DFT results

| Formula | Space group | Theory | Theoretical least direct gap by G0W0 with spin-orbit coupling [eV] | Theoretical excess of the least direct gap over the band gap by G0W0 with spin-orbit coupling [eV] |
|---|---|---|---|---|
| Mg2LiSi4N7 | P2_1, No. 4 | G0W0@r2SCAN | 6.48 | 0.13 |
| LiGaO2 | Pna21 | G0W0@r2SCAN (with r2SCAN's spin-orbit coupling added) | 6.19 | 0.00 |